Computed values

Calculations on tetragonal calcium lead copper oxide Ca₇PbCu₈O₁₆ (#123) with HSE yield a D_calc of 5.40 g cm⁻³ and a decomposition energy (negative if stable) of 46 meV per atom.